Simulation summary

Compound; Functional; Remark; Result
48PbO–52TeO2 glass (mol%); r²SCAN+rVV10; a learned potential made the glass; "volumetric mass density 6.675 g/cm3; Young's modulus (Y) 26.6 GPa; mean coordination of the cations 4.47; average bond distance 2.248 angstrom; energy of formation from the elements -1.20 eV per atom"
amorphous Ge31Sb13Se39Te17; r²SCAN with HSE06's shift; a learned potential made the glass; refractive index at 1550 nm 3.631
amorphous Ge31Sb19Te28Se22; r²SCAN with HSE06's shift; "a learned potential made the glass; this method failed a lab check: Tauc gap, between like materials"; calculated Tauc bandgap Eg 0.666 eV
Ge22S52.3Te25.7 glass; r²SCAN+D3; a learned potential made the glass; form. energy -0.148 eV per atom